Calculated properties

a hydrogen-like model (on r2SCAN's band mass) gives Ga on Mg's site in Mg3ZnO4 (Pm-3m) (remark: a hydrogen-like estimate) a depth of the defect donor level from the conduction band edge (HSE06 hybrid functional) of 0.03 eV and a HSE06 energy separation between the deepest defect level and the nearest band edge of 0.03 eV.
the study of a defect in HSE06 (with r2SCAN's lattice and size correction) gives a substitutional Nb impurity at the Bi site (Nb_Bi) in Bi₁₀Mo₃O₂₄ (C2) a depth of the defect donor level from the conduction band edge (HSE06 hybrid functional) of 0.78 eV and a HSE06 energy separation between the deepest defect level and the nearest band edge of 1.20 eV.
the study of a defect in HSE06 (with r2SCAN+rVV10's lattice and size correction) gives a substitutional Se impurity at the Ge site (Se_Ge) in Ge₃F₈ (P2₁/c) a depth of the defect donor level from the conduction band edge (HSE06 hybrid functional) of 3.79 eV, a HSE06 defect acceptor level above the VBM of 2.94 eV and a HSE06 energy separation between the deepest defect level and the nearest band edge of 2.94 eV.
the study of a defect in HSE06 (with r2SCAN+rVV10's lattice and size correction) predicts that P on C's site in C2N2 (Pbca) has a depth of the defect donor level from the conduction band edge (HSE06 hybrid functional) of 3.18 eV, a HSE06 defect acceptor level above the VBM of 4.99 eV and a HSE06 energy separation between the deepest defect level and the nearest band edge of 2.91 eV.
the study of a defect in HSE06 (with r2SCAN's lattice and size correction) predicts that Na at an interstitial site (Naᵢ) in Cu₂GaAlS₄ (I-4) has a depth of the defect donor level from the conduction band edge (HSE06 hybrid functional) of 0.61 eV, a HSE06 defect acceptor level above the VBM of 2.10 eV and a HSE06 energy separation between the deepest defect level and the nearest band edge of 0.61 eV.
the study of a defect in HSE06 (with r2SCAN's lattice and size correction) predicts that S on Ge's site in SrHfGeO5 (C2/c) has a depth of the defect donor level from the conduction band edge (HSE06 hybrid functional) of 1.62 eV and a HSE06 energy separation between the deepest defect level and the nearest band edge of 1.62 eV.
a hydrogen-like model (on r2SCAN's band mass) gives a substitutional Nb impurity at the Sn site (Nb_Sn) in rutile SnO₂ (P4₂/mnm) (remark: a hydrogen-like estimate) a depth of the defect donor level from the conduction band edge (HSE06 hybrid functional) of 0.02 eV and a HSE06 energy separation between the deepest defect level and the nearest band edge of 0.02 eV.
the study of a defect in HSE06 (with r2SCAN+rVV10's lattice and size correction) predicts that a Te vacancy defect (Vac_Te) in skippenite (Bi₂TeSe₂) (R-3m) has a depth of the defect donor level from the conduction band edge (HSE06 hybrid functional) of 0.36 eV and a HSE06 energy separation between the deepest defect level and the nearest band edge of 0.36 eV.
a hydrogen-like model (on r2SCAN+rVV10's band mass) predicts that a substitutional C impurity at the In site (C_In) in In₈SbAs₇ (F-43m) (remark: a hydrogen-like estimate) has a depth of the defect donor level from the conduction band edge (HSE06 hybrid functional) of 0.00 eV and a HSE06 energy separation between the deepest defect level and the nearest band edge of 0.00 eV.
the study of a defect in HSE06 (with r2SCAN's lattice and size correction) gives an O-on-vanadium antisite (O_V) in tetragonal LaVO₄ (I4₁/amd) a depth of the defect donor level from the conduction band edge (HSE06 hybrid functional) of 3.57 eV, a HSE06 defect acceptor level above the VBM of 2.51 eV and a HSE06 energy separation between the deepest defect level and the nearest band edge of 2.16 eV.
a hydrogen-like model (on r2SCAN's band mass) gives a substitutional Y impurity at the Ca site (Y_Ca) in Ca₄ZrN₄ (P-1) (remark: a hydrogen-like estimate) a depth of the defect donor level from the conduction band edge (HSE06 hybrid functional) of 0.03 eV and a HSE06 energy separation between the deepest defect level and the nearest band edge of 0.03 eV.
the study of a defect in HSE06 (with r2SCAN+rVV10's lattice and size correction) predicts that a substitutional Nb impurity at the In site (Nb_In) in InGaAsP (R3m) has a depth of the defect donor level from the conduction band edge (HSE06 hybrid functional) of 0.31 eV and a HSE06 energy separation between the deepest defect level and the nearest band edge of 0.31 eV.
the study of a defect in HSE06 (with r2SCAN's lattice and size correction) predicts that a substitutional Li impurity at the Ti site (Li_Ti) in TiO₂-II has a depth of the defect donor level from the conduction band edge (HSE06 hybrid functional) of 2.89 eV, a HSE06 defect acceptor level above the VBM of 1.34 eV and a HSE06 energy separation between the deepest defect level and the nearest band edge of 1.34 eV.
the study of a defect in HSE06 (with r2SCAN's lattice and size correction) gives As on Hf's site in cotunnite HfO2 (Pnma) a depth of the defect donor level from the conduction band edge (HSE06 hybrid functional) of 3.25 eV, a HSE06 defect acceptor level above the VBM of 1.75 eV and a HSE06 energy separation between the deepest defect level and the nearest band edge of 1.75 eV.
a hydrogen-like model (on r2SCAN+rVV10's band mass) predicts that Zr at an interstitial site (Zrᵢ) in TiS₂ (R-3m) (remark: a hydrogen-like estimate) has a depth of the defect donor level from the conduction band edge (HSE06 hybrid functional) of 0.00 eV and a HSE06 energy separation between the deepest defect level and the nearest band edge of 0.06 eV.
a hydrogen-like model (on r2SCAN+rVV10's band mass) predicts that a substitutional Si impurity at the Ga site (Si_Ga) in CuAu-ordered Ga₂SbAs (P-4m2) (remark: a hydrogen-like estimate) has a depth of the defect donor level from the conduction band edge (HSE06 hybrid functional) of 0.00 eV and a HSE06 energy separation between the deepest defect level and the nearest band edge of 0.00 eV.
the study of a defect in HSE06 (with r2SCAN's lattice and size correction) predicts that a substitutional Hf impurity at the Ho site (Hf_Ho) in Ba₃Ho₂O₆ (I4/mmm) (remark: 4f levels left out) has a depth of the defect donor level from the conduction band edge (HSE06 hybrid functional) of 0.50 eV and a HSE06 energy separation between the deepest defect level and the nearest band edge of 0.50 eV.
the study of a defect in HSE06 (in r2SCAN's lattice) predicts that a substitutional Co impurity at the Zn site (Co_Zn) in B4 ZnO has a depth of the defect donor level from the conduction band edge (HSE06 hybrid functional) of 1.54 eV and a HSE06 energy separation between the deepest defect level and the nearest band edge of 0.99 eV.
the study of a defect in HSE06 (with r2SCAN's lattice and size correction) gives a substitutional Sn impurity at the Zn site (Sn_Zn) in Zn₂GeSiN₄ (P2₁) a depth of the defect donor level from the conduction band edge (HSE06 hybrid functional) of 0.87 eV and a HSE06 energy separation between the deepest defect level and the nearest band edge of 1.12 eV.
the study of a defect in HSE06 (in r2SCAN's lattice) predicts that a substitutional Sc impurity at the Ca site (Sc_Ca) in Ruddlesden-Popper Ca₃Ti₂O₇ has a depth of the defect donor level from the conduction band edge (HSE06 hybrid functional) of 0.04 eV and a HSE06 energy separation between the deepest defect level and the nearest band edge of 0.04 eV.
the study of a defect in HSE06 (with r2SCAN's lattice and size correction) gives a substitutional Bi impurity at the Sn site (Bi_Sn) in Ti₃Sn₂O₁₀ (Cmm2) a depth of the defect donor level from the conduction band edge (HSE06 hybrid functional) of 1.68 eV, a HSE06 defect acceptor level above the VBM of 1.76 eV and a HSE06 energy separation between the deepest defect level and the nearest band edge of 1.68 eV.
the study of a defect in HSE06 (with r2SCAN+rVV10's lattice and size correction) predicts that a substitutional Tc impurity at the Mo site (Tc_Mo) in MoS₂ (P6₃/mmc) has a depth of the defect donor level from the conduction band edge (HSE06 hybrid functional) of 0.70 eV, a HSE06 defect acceptor level above the VBM of 1.39 eV and a HSE06 energy separation between the deepest defect level and the nearest band edge of 0.70 eV.
the study of a defect in HSE06 (with r2SCAN's lattice and size correction) gives a substitutional Sn impurity at the Zn site (Sn_Zn) in β-ZnMoO₄ a depth of the defect donor level from the conduction band edge (HSE06 hybrid functional) of 0.04 eV and a HSE06 energy separation between the deepest defect level and the nearest band edge of 0.65 eV.
a hydrogen-like model (on r2SCAN+rVV10's band mass) predicts that Cl at an interstitial site (Clᵢ) in HgGaSbTe (R3m) (remark: a hydrogen-like estimate) has a depth of the defect donor level from the conduction band edge (HSE06 hybrid functional) of 0.00 eV and a HSE06 energy separation between the deepest defect level and the nearest band edge of 0.00 eV.